## In4NPAs2 (P1), P1 order with 58% unlike pairs
r²SCAN+D3(BJ)-ATM results
remark: doubtful: it includes the strain energy of another functional's geometry
E_form: -0.19 eV atom⁻¹

## ZnTiBi2 (P3m1), (0001)-plane biaxial strain: +2.4%
DFT-PBE results
strain component in the direction normal to (0001): -4.546 %